Simulation summary

Crystal	Case	Theory	Remark	Result
clean RuO2(110) with adsorbed HfI4	intact molecule, surface coverage 0.85 nm^-2	r²SCAN+rVV10	the slab's magnetism is unchecked; the slab's magnetism is probably much exaggerated; at best metastable, as a reacted form is lower in r2SCAN+rVV10	Bader net charge on the adsorbed molecule or its fragments 0.58 e; ΔΦ 0.94 eV; absolute Hirshfeld spin moment of the adsorbate 0.05 μB
adsorbed NH2 on Ru(0001) with preadsorbed O at 7.9 atoms/nm²	1.02 nm² of surface per periodic cell	rev-vdW-DF2	-	net adsorbate charge (Bader partitioning of the electron density) -0.22 e; Δφ on adsorption -0.50 eV; highest harmonic vibrational frequency of the adsorbate 3411 cm⁻¹
AlCl3 on OH/H-terminated Ge(100)-(2×1), one of each per dimer, with the OH groups all on one side of the dimer row	intact molecule, surface coverage 0.78 nm^-2	r²SCAN+rVV10	-	Bader net charge on the adsorbed molecule or its fragments 0.00 e; E_vac(after adsorption) − E_vac(before adsorption) 0.80 eV
NF2 adsorbed on α-cristobalite SiO2(101) with 4.9 single silanols per nm²	coverage 0.61 per nm², intact	r²SCAN+rVV10	at best metastable, as a reacted form is lower in r2SCAN+rVV10	Bader net charge on the adsorbed molecule or its fragments -0.01 e; E_vac(after adsorption) − E_vac(before adsorption) -0.06 eV; absolute Hirshfeld spin moment of the adsorbate 0.99 μB
GaN(0001) with OH on three of every four top Ga atoms and H2O on the fourth, with adsorbed O2	intact molecule, surface coverage 0.95 nm^-2	r²SCAN+rVV10	the slab has an unscreened polarization field; the surface is metastable, as it has a lower form	Bader net charge on the adsorbed molecule or its fragments -0.01 e; E_vac(after adsorption) − E_vac(before adsorption) -0.02 eV; absolute Hirshfeld spin moment of the adsorbate 1.98 μB
Al(CH3) adsorbate on Rh(111)	-	rev-vdW-DF2	-	net adsorbate charge (Bader partitioning of the electron density) 1.25 e; ΔWF on adsorption, 1.01 nm² per adsorbate -0.35 eV; highest harmonic vibrational frequency of the adsorbate 3021 cm⁻¹
surface-bound Ta atom on Al-terminated Al3Ta(110)	-	rev-vdW-DF2	-	net adsorbate charge (Bader partitioning of the electron density) -0.43 e; ΔWF on adsorption, 1.4 nm² per adsorbate 0.08 eV; highest harmonic vibrational frequency of the adsorbate 155 cm⁻¹
clean C54-TiSi2(001) with adsorbed HBr	intact molecule, surface coverage 0.64 nm^-2	r²SCAN+rVV10	the thin slab distorts; the surface is metastable, as it has a lower form; at best metastable, as a reacted form is lower in r2SCAN+rVV10	Bader net charge on the adsorbed molecule or its fragments -0.03 e; ΔΦ -0.26 eV
SiCl3 adsorbate on Mo(110)	-	rev-vdW-DF2	some starts fell apart, so it may be short-lived	net adsorbate charge (Bader partitioning of the electron density) -0.64 e; ΔWF on adsorption, 1.12 nm² per adsorbate 0.15 eV; highest harmonic vibrational frequency of the adsorbate 506 cm⁻¹
CH2F2 adsorbed on Si(111)-(1×1)-H with monolayer H termination of the top Si atoms	intact molecule, surface coverage 0.87 nm^-2	r²SCAN+rVV10	-	Bader net charge on the adsorbed molecule or its fragments -0.02 e; E_vac(after adsorption) − E_vac(before adsorption) 0.03 eV
PhSH adsorbed on bare β-Mo2N(001)	intact molecule, surface coverage 0.69 nm^-2	r²SCAN+rVV10	the surface is metastable, as it has a lower form; at best metastable, as a reacted form is lower in r2SCAN+rVV10	Bader net charge on the adsorbed molecule or its fragments -1.22 e; ΔΦ -0.31 eV
CO2 adsorbed on fluorinated α-Al2O3(0001), with 15.3 bridging F per nm²	coverage 0.73 per nm², intact	r²SCAN+rVV10	-	Bader net charge on the adsorbed molecule or its fragments 0.00 e; E_vac(after adsorption) − E_vac(before adsorption) -0.01 eV